DFT results

According to GGA-PBEsol, the neutral In vacancy (V_{In}) (site 4 of 4) in Ga2In4P3Sb3 [P1] (supercell of 36 atoms) has an electronic DOS in a window of about ±0.4 eV centered on the Fermi energy of 0.236 states/eV per atom. According to GGA-PBEsol, Ti4BN2 [Cmcm] has an electronic DOS in a window of about ±0.4 eV centered on the Fermi energy of 0.480 states/eV per atom. At the r²SCAN level, W4Mo2TaNb2 [C2/m] shows an electronic DOS in a window of about ±0.4 eV centered on the Fermi energy of 0.461 states/eV per atom and a mixing energy relative to Nb2TaW6 and Nb2TaMo6 in the C2/m structure of -0.230 meV per atom. According to r²SCAN, Ge-site Bi (Bi_{Ge}) (site 2 of 6) in PbSi5Ge6 [P3m1] (substituted fraction x = 1/18) has an electronic DOS in a window of about ±0.4 eV centered on the Fermi energy of 0.243 states/eV per atom.